Simulation summary

r2SCAN+rVV10 gives Ca₂NiIrN₂ (P4₂/mnm, #136) a net magnetic moment μ of 0.0 μ_B/atom.
DFT (r2SCAN) predicts that Cs2SrPbF6 (R-3) has a net magnetic moment μ of 0.0 μ_B/atom.